Within DFT-r2SCAN, the (010) facet of monoclinic SrSnS2 (#14) (11.7 Å thick film) is found to have a surface energy of 0.3 J/m². monoclinic NiCu4 (#12) was studied in DFT-PBE, where its volume equals 12 Å³ per atom. The (001) facet of rock-salt CaS (#225) (8.5 Å thick film) was studied in AM05 (remark: doubtful), where its calculated band gap equals 2.0 eV. Experimentally, bulk CaS (Fm-3m) has a band gap of 4.4 eV (indirect). The (010) facet of ferroelectric orthorhombic HfO2 (5.0 Å thick film) was studied in HSE06@PBE, where its calculated smallest direct gap equals 5.426 eV. In the lab, bulk HfO2 (phase not stated) shows a smallest direct gap of 5.9 eV. Within DFT-r2SCAN, the (010) facet of monoclinic GaAl3PAs3 (#8) (8.0 Å thick film) (remark: doubtful: it includes the strain energy of another functional's geometry) is found to have a surface energy of 0.8 J/m². An atomically thin sheet of monoclinic ordered MoS1.5Se0.5 (#6) (2 layers thick) was studied in rVV10, where its hole mass (harmonic mean over directions) equals 1.182 m_e. Within RPBE, a neutral Zn interstitial in trigonal ordered Cd0.75Zn0.25S (#156) (-2.4% biaxial strain in the (0001) plane of the ordered structure, 32-atom supercell, referenced to the pure elements) (remark: doubtful: it includes the strain energy of another functional's geometry) is found to have a defect formation energy of 3.3 eV. Within TPSS, the (010) surface of AlBN2 (Pmc21) (10.0 Å film) is found to have an ionization potential of 5.2 eV.